Simulation summary

GGA-PBE gives TiHfCN (space group R-3m, rhombohedral) ([11-20] axis strained uniaxially by -2%) a N(E) within ~0.2 eV of EF of 0.304 states/eV per atom.
GGA-PBE gives ordered Na0.5Li0.5Ge (space group Imm2, orthorhombic) a N(E) within ~0.2 eV of EF of 0.147 states/eV per atom.
When NiAl (Pm-3m) is measured, the shear modulus is 71.5 GPa (B2, 298 K), the Young's modulus is 206 GPa (B2), the C11 is 204.6 GPa (single crystal) and the C12 is 143.2 GPa (B2). GGA-PBEsol predicts that B2 nickel monoaluminide (space group Pm-3m, cubic) has a N(E) within ~0.2 eV of EF of 0.414 states/eV per atom, a mean carrier speed at the Fermi energy of 7.333 10⁵ m/s, a Hill shear modulus of 78.04 GPa, a VRH Young's modulus of 203.7 GPa, a stiffness matrix element C11 of 223.0 GPa and a stiffness matrix element C12 of 150.1 GPa.
GGA-PBE gives In3PSb2 (space group I4/mmm, tetragonal) (pressurized to 3 GPa) a N(E) within ~0.2 eV of EF of 0.570 states/eV per atom.